Calculated properties

formula & system & theory & remark & In 1s BE shift (initial state only) vs. mean In BE of the defect-free film [eV] & initial-state In 1s core-level binding energy shift relative to the same atom in the defect-free structure [eV] \\
\hline
amorphous In-Ga-Zn oxide (In:Ga:Zn = 3:2:1) & In atom (with a share of the trapped electrons; neighbours O at 2.12, 2.18, 2.20 and 2.32 Å; nearest metal Ga at 2.68 Å; 2.12 Å from the defect) at an O vacancy (charge 0; the missing O was bonded to 2 In, 1 Ga and 1 Zn; nearest metals Ga at 1.5 Å, In at 2.1 Å, In at 2.6 Å, Zn at 2.9 Å and Zn at 3.0 Å) & r2SCAN & not checked against measurements; a learned potential made the glass; with the core hole its sign may differ & 0.12 & -0.04 \\
amorphous oxide with a metal composition of In:Ga:Zn = 2:1:3 & In atom (bonded to 4 O and 1 H; to 5 O without the defect; 1.91 Å from the defect) at an O vacancy holding one H (charge +1; as H on metal; the missing O was bonded to 1 In and 2 Zn; nearest metals Zn at 1.8 Å, In at 2.0 Å, Zn at 2.6 Å, Zn at 3.4 Å and Zn at 3.4 Å) & r2SCAN & not checked against measurements; a learned potential made the glass; without the cell's charged background, about 0.2 eV higher per unit of positive charge; with the core hole its sign may differ & 0.47 & 0.72 \\
InGaZnO$_{4}$ (amorphous, low density, 5.24 g/cm³) & In atom (with a share of the trapped electrons; neighbours O at 2.06, 2.14 and 2.17 Å; nearest metal In at 2.84 Å; 1.57 Å from the defect) at an O vacancy with one H 4.2 Å away (charge -1; as H on metal; the missing O was bonded to 2 In and 1 Zn; the metals nearest to the vacant site are In at 1.6 Å, In at 1.8 Å, Zn at 2.2 Å, Zn at 2.6 Å and In at 3.4 Å) & r2SCAN & not checked against measurements; a learned potential made the glass; metals trap two of the electrons, and in HSE06 such forms are almost never as stable as charge +1; without the cell's charged background, about 0.2 eV higher per unit of positive charge; with the core hole its sign may differ & 0.14 & 0.38 \\
amorphous InZnO_x (In/Zn = 1/1) & In atom (bonded to 6 O; 3.16 Å from the defect) at interstitial H (charge -1; as H on metal; nearest metals Zn at 1.6 Å, Zn at 1.6 Å, In at 2.9 Å, In at 2.9 Å and In at 3.2 Å) & r2SCAN & not checked against measurements; a learned potential made the glass; usually not the lowest form at this charge; includes a lasting rearrangement of the glass; without the cell's charged background, about 0.2 eV higher per unit of positive charge; with the core hole its sign may differ & -0.33 & -0.08 \\
amorphous InZnO_x (In/Zn = 1/3) & In atom (neighbours O at 2.07, 2.09, 2.09, 2.13 and 2.27 Å; nearest metal Zn at 3.03 Å; 2.8 Å from the defect) at interstitial H (charge +1; as a hydroxyl; nearest metals Zn at 2.4 Å, Zn at 2.5 Å, Zn at 2.7 Å, In at 2.8 Å and Zn at 3.0 Å) & r2SCAN & not checked against measurements; a learned potential made the glass; without the cell's charged background, about 0.2 eV higher per unit of positive charge; with the core hole its sign may differ & 0.14 & 0.47 \\
amorphous oxide with a metal composition of In:Ga:Zn = 3:1:1 & In atom (with a share of the trapped electrons; neighbours O at 2.09, 2.14 and 2.15 Å; nearest metal In at 2.89 Å; 2.1 Å from the defect) at an O vacancy holding one H (charge -1; as H on metal; the missing O was bonded to 4 In; nearest metals In at 2.1 Å, In at 2.1 Å, In at 2.5 Å, In at 2.6 Å and In at 2.8 Å) & r2SCAN & not checked against measurements; a learned potential made the glass; it may ionize in a larger cell; metals trap two of the electrons, and in HSE06 such forms are almost never as stable as charge +1; without the cell's charged background, about 0.2 eV higher per unit of positive charge; with the core hole its sign may differ & -0.22 & 0.22 \\
amorphous InZnO_x (In/Zn = 2/1) & In atom (with a share of the trapped electrons; neighbours O at 2.20, 2.20, 2.25 and 2.30 Å; nearest metal Zn at 2.60 Å; 1.84 Å from the defect) at an O vacancy (charge 0; the missing O was bonded to 1 In and 2 Zn; nearest metals Zn at 1.7 Å, In at 1.8 Å, Zn at 2.4 Å, In at 3.5 Å and In at 3.5 Å) & r2SCAN & not checked against measurements; a learned potential made the glass; includes a lasting rearrangement of the glass; with the core hole its sign may differ & 0.31 & 0.22 \\
amorphous oxide with a metal composition of In:Ga:Zn = 4:1:1 & In atom (bonded to 5 O; to 6 O without the defect; 2.27 Å from the defect) at an O vacancy (charge 0; the missing O was bonded to 4 In; nearest metals In at 1.9 Å, In at 2.2 Å, In at 2.3 Å, In at 2.7 Å and In at 3.9 Å) & r2SCAN & not checked against measurements; a learned potential made the glass; with the core hole its sign may differ & 0.32 & 0.46 \\
amorphous In-Ga-Zn oxide (In:Ga:Zn = 1:3:6) & In atom (bonded to 5 O; to 6 O without the defect; 2.43 Å from the defect) at an O vacancy (charge +2; the missing O was bonded to 3 In and 1 Zn; nearest metals Zn at 2.4 Å, In at 2.4 Å, In at 2.5 Å, In at 2.7 Å and In at 2.9 Å) & r2SCAN & not checked against measurements; a learned potential made the glass; includes a lasting rearrangement of the glass; without the cell's charged background, about 0.2 eV higher per unit of positive charge; with the core hole its sign may differ & -0.32 & -0.05 \\
amorphous In$_{2}$O$_{3}$ & In atom (bonded to 6 O; 3.12 Å from the defect) at interstitial H (charge -1; as H on metal; nearest metals In at 1.9 Å, In at 2.7 Å, In at 2.9 Å, In at 3.1 Å and In at 3.2 Å) & r2SCAN & not checked against measurements; a learned potential made the glass; usually not the lowest form at this charge; without the cell's charged background, about 0.2 eV higher per unit of positive charge; with the core hole its sign may differ & 0.15 & 0.03 \\
amorphous InZnO_x (In/Zn = 5/1) & In atom (bonded to 5 O; to 6 O without the defect; 2.26 Å from the defect) at an O vacancy (charge +2; the missing O was bonded to 3 In and 1 Zn; nearest metals Zn at 1.3 Å, In at 2.3 Å, In at 2.4 Å, In at 2.9 Å and Zn at 3.2 Å) & r2SCAN & not checked against measurements; a learned potential made the glass; includes a lasting rearrangement of the glass; without the cell's charged background, about 0.2 eV higher per unit of positive charge; with the core hole its sign may differ & -0.42 & 0.10 \\
amorphous In-Ga oxide (In:Ga = 1:1) & In atom (bonded to 5 O; 3.52 Å from the defect) at an O vacancy (charge +2; the missing O was bonded to 3 In and 1 Ga; nearest metals In at 2.4 Å, In at 2.4 Å, Ga at 2.5 Å, In at 2.6 Å and Ga at 3.1 Å) & r2SCAN & not checked against measurements; a learned potential made the glass; includes a lasting rearrangement of the glass; without the cell's charged background, about 0.2 eV higher per unit of positive charge; with the core hole its sign may differ & -0.17 & -0.17 \\